According to PBE, 2H-tungsten ditelluride (+0.8% biaxial strain parallel to (0001)) has a computed smallest direct gap of 0.943 eV.
According to AM05, Zn2GaIn3O8 (R-3m) has a volume of 12.2 Å³ per atom.
At the LDA level, tetragonal KIn2CP (P4mm, no. 99) (-1.5% biaxial strain parallel to (110)) (remark: doubtful: it relaxed to a cell whose proportions differ from the given one's by over 8%) shows a volume of 23.5 Å³ per atom.
According to PBEsol, rhombohedral ordered In0.5Al0.5P0.5Sb0.5 (R3m, no. 160) (+2% biaxial strain parallel to (0001)) (remark: without LO-TO splitting) has a top optical phonon of 406 cm⁻¹.
According to HSE06@PBE, orthorhombic Mg3PAs (Cmme, no. 67) has a computed smallest direct gap of 1.321 eV.
At the r2SCAN level, monoclinic Ga3Sb2N (Cc, no. 9) shows a volume of 21.5 Å³ per atom.
According to PBE, CoNi2Cu (P-6m2) (on the lattice of RuNi2Cu) has a Drude plasma energy (along c) of 5.636 eV, a resistivity times mean free path, ρλ (mean over directions) of 6.638 10⁻¹⁶ Ω m², a resistivity times mean free path, ρλ (in the basal plane) of 6.189 10⁻¹⁶ Ω m² and a resistivity times mean free path, ρλ (along c) of 7.763 10⁻¹⁶ Ω m².
According to revPBE+D3(BJ), rhombohedral Sr2BN2Br (R-3m, no. 166) has a mean electron mass of 0.39 electron masses.
According to PBEsol, trigonal GaAl2As3 (P3m1, no. 156) (uniaxial strain ε = +1.6% along [1-100]) has a lowest optical phonon at the zone centre (negative if imaginary) of 59.87 cm⁻¹.
At the PBE level, trigonal CrTiNbN3 (P3m1, no. 156) (-2% biaxial strain parallel to (0001)) (remark: doubtful) shows a density of states within about 0.4 eV of the Fermi level of 0.431 states/eV per atom and an energy relative to the unstrained cell of 11.96 meV/atom.
At the MACE-MPA-0 (machine-learned potential) level, tetragonal HgBa2CuO4 (P4/mmm, no. 123) (uniaxial strain ε = +1% along [100]) shows an energy relative to the unstrained cell of 0.604 meV/atom and a uniaxial stress, positive in tension of 1.016 GPa.
At the PET-OMat-S (machine-learned potential) level, monoclinic RuCo5Ni (Cm, no. 8) (uniaxial strain ε = -2.4% along [010]) shows a volume of 11.2 Å³ per atom.
At the PBEsol level, CoNiGeSi (Pm) shows a lattice constant a of 5.234 Å, a lattice constant b of 3.218 Å, a lattice constant c of 5.821 Å, a density of 7.396 g/cm³, a mean distance to the nearest neighbour of 2.281 Å and a β of the conventional cell of 90.07 °.
At the PBE level, trigonal Nb8Al2C3N3 (P-3m1, no. 164) (uniaxial strain ε = +0.75% along [0001]) shows a density of states within about 0.4 eV of the Fermi level of 0.411 states/eV per atom, an energy relative to the unstrained cell of 0.615 meV/atom and a uniaxial stress, positive in tension of 2.092 GPa.
At the WC level, tetragonal PdNi9Al2 (P4/mmm, no. 123) (-2% biaxial strain parallel to (001)) (remark: doubtful) shows a net moment of 0.23 μB per atom.
According to r2SCAN, monoclinic ordered GeS0.5Se0.25Te0.25 (Pm, no. 6) (ordered Pm structure with 67% unlike-atom pairs) has a computed band gap of 0.73 eV.